DFT results

## bimolecular gas-phase exchange CrO₂Cl₂ + Al(CH₃)₃ → CrO₂(CH₃)Cl + Al(CH₃)₂Cl
r²SCAN-D4//ωB97X-D3(BJ) results
remark: not checked against measurements; a species has a lower, rearranged form
ΔH_r(T = 298 K): -77.7 kJ mol⁻¹